In2BP3 in I-4m2 by PBEsol on HSE06 bands+SOC → direction-averaged μe at room temperature 176.8 cm2/V·s, 300 K electron mobility parallel to the basal plane 210.5 cm2/V·s, electron mobility μe in the c direction at room temperature 109.3 cm2/V·s, average in-plane electron mobility at room temperature (strain plane) 210.5 cm2/V·s, mobility of electrons along the normal to the strained plane at room temperature 109.3 cm2/V·s, hole mobility μh at room temperature (averaged over directions) 277.0 cm2/V·s
ScAgSSe in Cm, -1% biaxial strain in the (010) plane by r²SCAN (remark: without LO-TO splitting) → maximum zone-center phonon frequency (no LO-TO splitting) 309 cm^-1